{"formula": "Ti4SSe7", "sg": "P3m1, #156", "case": "using the Mo4SSe7 cell parameters", "xc": "rev-vdW-DF2", "mean density of states in a window of roughly ±0.4 eV centred on EF [states/eV per atom]": 0.502}
{"formula": "Ni6PtFe", "sg": "Cmcm, #63", "xc": "PBEsol", "mean density of states in a window of roughly ±0.4 eV centred on EF [states/eV per atom]": 1.169, "spin polarisation of the electronic states near the Fermi level [%]": -52.15, "largest single-site spin moment (m_max) [μ_B]": 2.860}
{"formula": "MnNi", "sg": "P4/mmm, #123", "case": "+0.75% [001] uniaxial strain", "xc": "r2SCAN", "remark": "doubtful", "mean density of states in a window of roughly ±0.4 eV centred on EF [states/eV per atom]": 0.673}
{"formula": "NiAs-type CrSb", "sg": "P63/mmc", "case": "started as P63/mmc", "xc": "PW91", "mean density of states in a window of roughly ±0.4 eV centred on EF [states/eV per atom]": 0.573, "spin polarisation of the electronic states near the Fermi level [%]": 34.44, "largest single-site spin moment (m_max) [μ_B]": 2.674, "lab value": "ordered moment 2.7 μB (B8_1 (NiAs type), for Cr, given as 2S, below Neel point, neutron diffraction)"}
{"formula": "tellurium", "sg": "C2/m, #12", "xc": "rev-vdW-DF2", "remark": "doubtful: it relaxed to a cell whose proportions differ from the given one's by over 8%", "mean density of states in a window of roughly ±0.4 eV centred on EF [states/eV per atom]": 0.581}
{"formula": "hexagonal Laves phase Os2Sc", "case": "under uniaxial strain of +1.5% in the [1-100] direction, other dimensions fixed", "xc": "r2SCAN", "mean density of states in a window of roughly ±0.4 eV centred on EF [states/eV per atom]": 0.862}
{"formula": "In5CuSe8", "sg": "F-43m, #216", "xc": "optB88-vdW", "mean density of states in a window of roughly ±0.4 eV centred on EF [states/eV per atom]": 0.306}
{"formula": "Hf4AlGa", "sg": "P4/mcc", "xc": "PBEsol", "mean density of states in a window of roughly ±0.4 eV centred on EF [states/eV per atom]": 0.950, "energy relative to the I422 ordering [meV atom⁻¹]": 4.344}
{"formula": "Co3RuSi8", "sg": "C2/m, #12", "xc": "PBE", "mean density of states in a window of roughly ±0.4 eV centred on EF [states/eV per atom]": 0.434}
{"formula": "Ga2PBr", "sg": "P3m1, #156", "xc": "LDA", "mean density of states in a window of roughly ±0.4 eV centred on EF [states/eV per atom]": 0.161}
{"formula": "Si3C2Ge", "sg": "Cm", "xc": "PBE+D3", "mean density of states in a window of roughly ±0.4 eV centred on EF [states/eV per atom]": 0.147}
{"formula": "CuInO", "sg": "P2/c, #13", "case": "under uniaxial strain of +4.5% in the [100] direction, other dimensions fixed", "xc": "vdW-DF-cx", "mean density of states in a window of roughly ±0.4 eV centred on EF [states/eV per atom]": 0.248}
{"formula": "BaMoO3", "sg": "C2/m", "case": "on the lattice of BaBiO3", "xc": "LAK", "remark": "doubtful", "mean density of states in a window of roughly ±0.4 eV centred on EF [states/eV per atom]": 0.428, "spin polarisation of the electronic states near the Fermi level [%]": -28.75, "largest single-site spin moment (m_max) [μ_B]": 2.272}
{"formula": "Sn4CuAu3", "sg": "Pmma, #51", "case": "+2% [001] uniaxial strain", "xc": "revPBE", "mean density of states in a window of roughly ±0.4 eV centred on EF [states/eV per atom]": 0.361}
{"formula": "TiNb2HfO8", "sg": "Cmm2, #35", "xc": "LAK", "remark": "doubtful", "mean density of states in a window of roughly ±0.4 eV centred on EF [states/eV per atom]": 0.351, "spin polarisation of the electronic states near the Fermi level [%]": 90.03}
{"formula": "Nb2TaN3", "sg": "Amm2, #38", "case": "+2% [100] uniaxial strain", "xc": "PBEsol", "mean density of states in a window of roughly ±0.4 eV centred on EF [states/eV per atom]": 0.192}
{"formula": "HfZr2TiSe8", "sg": "R3m", "case": "at 2 GPa", "xc": "PBEsol", "mean density of states in a window of roughly ±0.4 eV centred on EF [states/eV per atom]": 0.413}
{"formula": "NbTaZrN3", "sg": "Amm2, #38", "case": "under uniaxial strain of +1.5% in the [100] direction, other dimensions fixed", "xc": "PBEsol", "mean density of states in a window of roughly ±0.4 eV centred on EF [states/eV per atom]": 0.326, "E_strain [meV atom⁻¹]": 4.339, "σ (uniaxial, tension positive) [GPa]": 8.922}
{"formula": "VRuO4", "sg": "P2_1/c, #14", "case": "+2% biaxial (001) strain at constant perpendicular cell length", "xc": "PBEsol", "mean density of states in a window of roughly ±0.4 eV centred on EF [states/eV per atom]": 0.900, "E_strain [meV atom⁻¹]": 14.06, "half-trace of the in-plane stress tensor (compression negative) [GPa]": 12.43}
{"formula": "CeIr3", "sg": "R-3m", "xc": "PBEsol", "remark": "doubtful: the average over energy may be far from the value at the Fermi level itself, and can even change the other way", "mean density of states in a window of roughly ±0.4 eV centred on EF [states/eV per atom]": 1.498}
{"formula": "ReMo3S8", "sg": "P-6m2, #187", "case": "(0001) in-plane biaxial strain of +3%", "xc": "PBE+D3(BJ)", "remark": "doubtful", "mean density of states in a window of roughly ±0.4 eV centred on EF [states/eV per atom]": 0.264, "spin polarisation of the electronic states near the Fermi level [%]": 17.09}
{"formula": "TiVO4", "sg": "Pnc2", "xc": "r2SCAN", "mean density of states in a window of roughly ±0.4 eV centred on EF [states/eV per atom]": 0.293, "spin polarisation of the electronic states near the Fermi level [%]": 99.48, "largest single-site spin moment (m_max) [μ_B]": 1.010}
{"formula": "WMoSe2Te2", "sg": "Pm", "case": "+1.8% shear strain between [100] and [010]", "xc": "PBE+D3(BJ)", "mean density of states in a window of roughly ±0.4 eV centred on EF [states/eV per atom]": 0.308, "E_strain [meV atom⁻¹]": 1.280, "shear stress τ [GPa]": 1.028}
{"formula": "FeMo4S8", "sg": "F-43m, #216", "xc": "PBEsol", "mean density of states in a window of roughly ±0.4 eV centred on EF [states/eV per atom]": 0.637, "spin polarisation of the electronic states near the Fermi level [%]": -12.77, "largest single-site spin moment (m_max) [μ_B]": 3.071}